Simulation summary

| compound | symmetry | case | method | remark | result |
|---|---|---|---|---|---|
| bare buckled-dimer Ge(100)-p(2×2) + F (9.4 nm⁻²) | - | recoil ejection of GeF from the surface, collective outward surface-normal kick of GeF, 2 Ge-Ge and 2 Ge-F substrate bonds, Ge 1.73 Å below the highest atom, 1.28 nm² cell, 0 K | PBEsol on r2SCAN geometries | the same calculation in r2SCAN missed its lab check on differences between elements' cohesive energies; may be of another electronic state than r2SCAN's | energy to remove a neutral GeF fragment to infinity without any relaxation 5.09 eV |
| Si(100)-(2×1), with one H on each dimer atom | - | band of the wag of CH2 bonded to C and N (mixed with the umbrella of CH3 bonded to C; 5 modes per cell) at the reacting site after the step Si-H* + Hf(NEt2)4 → Si-Hf(NEt2)3* + HNEt2, 1.2 nm² cell | PBEsol | the product may have lower forms | mean harmonic wavenumber weighted by IR intensity 1313 cm^-1 |
| gallium antimonide GaSb | - | Ga-site Cu (Cu_Ga), q = -2 | PBEsol | - | nearest-neighbor Cu–Sb distance (4 Sb atoms) 2.50 Å |
| hydroxylated β-Ga2O3(010) surface (5.8 terminal OH nm⁻², 5.8 bridging OH nm⁻²) | - | reaction O-In(NMe2)2* + H2O → O-In(NMe2)(OH)* + HNMe2 (co-reactant's ligand exchange; following O-H* + In(NMe2)3 → O-In(NMe2)2* + HNMe2; the grafted In is bonded to one O and two OH of the surface), surface cell area 1.37 nm² | HSE06-D3(BJ)//r2SCAN+rVV10 | not checked against measurements; other bonds change too | reaction energy with both reactants and products at infinite separation 0.09 eV; desorption energy E_des (gaseous product) 1.10 eV |
| the reaction SiHF3* → SiF3* + H* on Si-terminated HfSi(210) (axes b < c < a) | - | - | r2SCAN+rVV10//rev-vdW-DF2 | not checked against measurements | energy of reaction with all species adsorbed separately 0.07 eV |
| amorphous 1:1:4 indium-gallium-zinc oxide | - | Zn atom (bonded to 4 O at 1.95 to 2.07 Å), non-defective cell, melt-quench realization 5 | r2SCAN | such values missed their lab check; a learned potential made the glass; the sign means little, as η is near 1 | C_Q(⁶⁷Zn) -15.4 MHz; quadrupolar asymmetry parameter ηQ 0.90 |
| cubic diamond (C) | - | S substitutional (S_C), charge state q = 0 | r2SCAN + T-matrix | not checked against measurements | ν_res, lowest resonant scattering frequency of phonons, sharp or broad, from phase shifts 8.1 THz |
| monoclinic ZrO2 | No. 14 | Zr-site Au (Au_Zr), charge 0, spin 1/2, about C1 symmetry, nucleus: Zr with 7 O at 2.08 to 2.18 Å, 2.08 Å from the atom with the most spin | PBEsol on HSE06 geometries | this charge is never the stable one | ⁹¹Zr quadrupole coupling constant CQ -39.6 MHz; net spin within the atom's Voronoi cell -0.016 electrons |
| a-InGaZnO4 terminated by OH at an areal density of 6.9 nm⁻² | - | band of the O-H stretch of hydrogen-bonded OH bonded to Si (one mode per cell) at the reacting site after the step O-SiH3* + H2O → O-SiH2(OH)* + H2 (earlier: SiH3(NiPr2) binds at O-H and loses NiPr2 as HNiPr2), 1.2 nm² supercell | r2SCAN+rVV10 | one small patch, and a learned potential made the glass; the product may have lower forms | average bond length for the stretching mode 0.998 Å; longitudinal Cartesian force constant between the bonded atoms 33.2 eV/Å²; H···O hydrogen-bond length 1.61 Å |
| pristine Au(111) slab | - | band of the symmetric Si-C stretch of CH3 bonded to Si (one mode per cell) at the reacting site after the step SiMe3(NMe2) → SiMe3* + NMe2*, 1.2 nm² supercell | rev-vdW-DF2 | such values missed their lab check in r2SCAN+rVV10; the real surface's full reconstruction is left out; the product may have lower forms | harm. freq. 599 cm^-1 |
| NH2/NH-terminated β-Si3N4(0001) (6.0 NH2 nm⁻², 6.0 NH nm⁻²) | - | band of the wag of NH2 bonded to Hf and Si (the lower in wavenumber of 2 such; one mode per cell) at the reacting site before the step N-HfCl2(NH2)* + NH3 → N-HfCl(NH2)2* + HCl (earlier: HfCl4 binds at N-H and loses Cl as HCl, then NH3 replaces the grafted group's Cl with NH2, releasing HCl), 1.5 nm² supercell | PBEsol | such values missed their lab check in r2SCAN+rVV10 | harm. freq. 839 cm^-1 |
| first intermediate in the aqueous cleavage of the Si-N bond of Si(CH2SiH3)(OH)2-NHSiH3 (a cluster model of SiCN) by F⁻ with NH4⁺ | - | 3 further explicit waters, etchant at 1 mol/L, its parts already together, associative path; at this point: adduct | ωB97M-V/SMD//B3LYP-D4 | - | Wiberg bond order between the central Si and the leaving N 0.75; partial charge on the central Si from IAO population analysis 1.75 e; intrinsic atomic orbital (IAO) charge of the departing nitrogen -1.17 e; WBI of the newly formed Si–F bond 0.36 |
| single Na adatom on clean AlN(10-10) | - | - | transition-state theory on HSE06//r2SCAN+rVV10 with r2SCAN+rVV10's prefactor | the same calculation in r2SCAN+rVV10 missed its lab check on barriers | hopping rate per path in the second easiest direction at 25 °C 14 s⁻¹; hopping rate per path in the second easiest direction at 100 °C 3800 s⁻¹; hopping rate per path in the second easiest direction at 250 °C 2.2e+06 s⁻¹; hopping rate per path in the second easiest direction at 400 °C 7.6e+07 s⁻¹ |
| amorphous 1:2:1 indium-gallium-zinc oxide | - | O atom (bonded to 1 In, 2 Ga and 1 Zn at 1.89 to 2.16 Å), non-defective cell, melt-quench realization 6 | HSE06 on r2SCAN geometries | such values missed their lab check; a learned potential made the glass | ¹⁷O quadrupole coupling constant (C_Q) -2.82 MHz |
| hydroxylated α-cristobalite SiO2(101) (single silanols, 4.9 OH/nm²) | - | band of the scissor of OH2 bonded to La (one mode per cell) at the reacting site after the step La-O-H* + Hf(NMe2)4 → La-O-Hf(NMe2)3* + HNMe2 (earlier: LaCp3 binds at O-H and loses Cp as CpH, then H2O replaces the grafted group's Cp with OH, releasing CpH (twice)), 1.6 nm² supercell | r2SCAN+rVV10 | such values missed their lab check in r2SCAN+rVV10; other bonds also changed, which the equation doesn't show; the product may have lower forms | harm. freq. 1609 cm^-1; vibrational wavenumber in the harmonic approximation with hydrogen exchanged for deuterium 1174 cm^-1 |
| N vacancy near the pseudomorphic Al0.5Ga0.5N/GaN(0001) interface | - | depth 1.6 Å in GaN, interface 1 = Ga-polar (0001) GaN meeting Al0.5Ga0.5N, 4 Ga nearest neighbours | HSE06 | one site in one model; a metastable level; this method missed its lab check | +2/+1 CTL relative to the Al0.5Ga0.5N VBM 0.79 eV; depth of the (+2/+1) level below the Al0.5Ga0.5N conduction band minimum 3.36 eV |
| MoSi2 | I4/mmm | cleavage through a sheet of P on Si sites in the (001) plane, C11b structure, 2.44 P per nm² or 1 per 4 primitive cells of the plane, neutral cell, cut between atomic planes 1.33 Å apart, with Si outermost on both sides | r2SCAN | - | unrelaxed E_sep (opening δ = 2.2 Å) 4.287 J/m2; rigid separation energy in the large-separation limit 4.605 J/m2 |
| step CH3OH* → CH2OH* + H* on hfac-precovered Rh(111) (1.3 hfac/nm²) | - | 1.57 nm² cell, hfac: hexafluoroacetylacetonate | rev-vdW-DF2 | - | stretched C-H bond length in the TS geometry (bond breaking) 1.52 Å; rigid-slab imaginary frequency at the first-order saddle point, given as a positive number 906 cm^-1; q_Bader(ads) at the TS 0.12 e; ZPVE correction to the forward barrier height -0.17 eV |
| amorphous In-Ga-Zn oxide (In:Ga:Zn = 3:2:1) | - | Zn atom (bonded to 5 O; to 4 O without the defect; 2.41 Å from the defect) at interstitial H (charge -1; as a hydroxyl; nearest metals Zn at 2.4 Å, Zn at 2.6 Å, Ga at 2.7 Å, In at 2.7 Å and In at 3.0 Å) | r2SCAN | not checked against measurements; a learned potential made the glass; metals trap two of the electrons, and in HSE06 such forms are almost never as stable as charge +1; includes a lasting rearrangement of the glass; without the cell's charged background, about 0.2 eV higher per unit of positive charge; with the core hole its sign may differ | Zn 1s XPS binding energy shift (initial-state approximation) referenced to the mean of all Zn sites in the defect-free film -0.34 eV; initial-state Zn 1s core-level binding energy shift relative to the same atom in the defect-free structure -0.42 eV |
| vacancy-compensated C-doped tetragonal HfO2 (P42/nmc), with C on 3.12% of anion sites and vacancies on 3.12% of O sites | - | fully relaxed Hf32C2O60 supercell | PBEsol | not checked against measurements; the tetragonal cell is distorted, and is tetragonal only on average | smallest of the three pseudocubic lattice parameters 5.064 Å; median of the three pseudocubic lattice parameters 5.078 Å; longest pseudocubic axis 5.134 Å |
| Ti3AlC(001)–amorphous HfO2–Ti3AlC(001) junction | - | added O atom (bonded to 1 Al at 1.85 Å, 1 Hf at 2.02 Å and 2 Ti at 2.22 to 2.36 Å; 1.2 Å outside the electrode's outer plane) at interstitial O (1.2 Å outside the electrode's outer plane) in a stack | PBEsol ΔSCF on r2SCAN geometries | atoms' shifts narrowly missed their lab check; one small model of the interface; includes a wider rearrangement of the stack; the stack's own moments are left out; the shift's zero is unsure by a few tenths of an eV | O 1s XPS chemical shift from the mean binding energy 3–5.5 Å from the metal electrode in defect-free amorphous HfO2 -0.36 eV; frozen-orbital (initial-state) contribution to the O 1s BE shift relative to the mean line of defect-free amorphous HfO2 at 3–5.5 Å from the metal 0.09 eV; final-state component of the O 1s CLS vs. the mean line in defect-free a-HfO2 at 3–5.5 Å from the metal -0.45 eV |
| monoclinic HfO2 | - | Cu interstitial defect neighboring Hf-site Ba (Cu_i–Ba_Hf), charge -3, atom: O with 1 Cu at 1.98 Å, 2 Hf at 2.03 to 2.11 Å, 1 O at 2.55 Å and 1 Ba at 2.59 Å, 2.0 Å from the defect | PBEsol ΔSCF on r2SCAN geometries | such values missed their lab check | ΔEB(O 1s) relative to the same site in the perfect lattice -1.15 eV; O 1s core-level binding energy shift relative to the average over O sites in the perfect crystal -1.39 eV |
| amorphous In-Zn oxide (In:Zn = 2:1) | - | O atom (neighbours In at 2.09 Å (which has 6 O), In at 2.19 Å (6 O), In at 2.25 Å (5 O); 2.56 Å from the defect) at interstitial H (charge -1; as H on metal; nearest metals In at 1.8 Å, In at 1.9 Å, Zn at 2.6 Å, In at 3.2 Å and Zn at 3.5 Å) | LAK on r2SCAN geometries | such values missed their lab check; a learned potential made the glass; usually not the lowest form at this charge | ¹⁷O quadrupole coupling constant (C_Q) 3.46 MHz; quadrupolar asymmetry parameter ηQ 0.38 |
| amorphous 1:4:1 indium-gallium-zinc oxide | - | O atom (neighbours Ga at 1.80 Å (which has 4 O), Zn at 1.89 Å (4 O), In at 2.19 Å (6 O); 3.69 Å from the defect) at interstitial H (charge -1; as H on metal; nearest metals Zn at 1.7 Å, In at 1.8 Å, Ga at 2.8 Å, Ga at 2.9 Å and Ga at 3.4 Å) | HSE06 ΔSCF on r2SCAN geometries | not checked against measurements; a learned potential made the glass; usually not the lowest form at this charge; without the cell's charged background, about 0.2 eV higher per unit of positive charge | core-electron binding energy shift ΔCEBE of O 1s from the O mean in the defect-free film -0.71 eV |
| amorphous 5:1:3 indium-gallium-zinc oxide | - | O atom (bonded to 4 In; 3.54 Å from the defect) at interstitial H (charge -1; as a hydroxyl; nearest metals In at 2.5 Å, In at 2.6 Å, In at 2.6 Å, Ga at 2.7 Å and Zn at 3.0 Å) | r2SCAN | not checked against measurements; a learned potential made the glass; it may ionize in a larger cell; metals trap two of the electrons, and in HSE06 such forms are almost never as stable as charge +1; without the cell's charged background, about 0.2 eV higher per unit of positive charge; with the core hole its sign may differ | O 1s XPS binding energy shift (initial-state approximation) referenced to the mean of all O sites in the defect-free film 0.06 eV; initial-state O 1s core-level binding energy shift relative to the same atom in the defect-free structure -0.14 eV |
| P6₃mc phase of ZnO with 1.39% of its zinc atoms replaced by vanadium (5.9×10²⁰ cm⁻³) | - | neutral dopants arranged periodically, fixed undoped r2SCAN cell, without spin-orbit interaction | LAK on r2SCAN geometries | not checked against measurements | electron–dopant scattering potential (rms matrix element × cell volume) for states 0.40 Å⁻¹ apart and 0.54 eV from the band edge 16 eV Å³ |
| HCOOH* → COOH* + H* on Ir(211) at a MeCp precoverage of 1.6 nm⁻² | - | 1.82 nm² surface supercell | RPBE//rev-vdW-DF2 | - | intrinsic activation energy of the surface step, from the adsorbed reactant 0.18 eV; reverse activation barrier from the separately adsorbed products 1.22 eV |
| unmodified GaN (10-10) surface | - | ordered monolayer of the phosphonic acid C7H9O3P (R-PO(OH)2 → RPO3H* + H*, R = benzyl, H* on a surface anion), molecular coverage 3.04 nm⁻², 1 per periodic cell | rev-vdW-DF2 | not checked against measurements; protons moved, so the layer isn't quite the equation's product | energy of reaction per attached molecule starting from the unfunctionalised substrate and the gas (negative if downhill) -5.54 eV; grafting energy per unit area from the vapour onto the ungrafted surface (negative = favourable) -16.9 eV/nm² |
| zinc-blende GaP | F-43m | Mg on Ga's site next to a vacancy of P, charge -3, spin 1/2, about Cs symmetry, nucleus: P with 4 Ga at 2.35 to 2.51 Å, 2.51 Å from the atom with the most spin, mean of 2 alike | HSE06 | the isotropic part lacks core polarization | isotropic component of the phosphorus-31 hyperfine tensor 252 MHz; axial hyperfine parameter b of phosphorus-31 (with A∥ = a + 2b) 22.2 MHz |
| bare hexagonal La2O3(0001) | - | ordered monolayer of the sulfonic acid C12H26O3S (R-SO3H → RSO3* + H*, R = dodecyl, H* on a surface anion), 3.74 molecules per nm², 2 per cell | rev-vdW-DF2 | this kind of calculation missed its lab check; such changes were mostly too negative; includes a rearrangement of the surface | surface-dipole contribution to the work function change on coating (vacuum-level step, no band bending) -1.12 eV |
| gallium arsenide GaAs | - | Ga-site Ta (Ta_Ga), 0 charge state, spin-1, nearly tetrahedral (Td) | r2SCAN on HSE06 geometries | - | total arsenic spin population 0.23 electrons; total gallium spin population 0.31 electrons; total tantalum spin population 1.46 electrons |
| SiH(CH3)2(a) → SiHCH3(a) + CH3(a) on the platinum (111) surface | - | - | rev-vdW-DF2 | this method missed its lab check; an earlier saddle may be higher; a reactant or product has no intact minimum; further bonds break past the saddle | intrinsic activation energy of the surface step, from the adsorbed reactant 0.04 eV |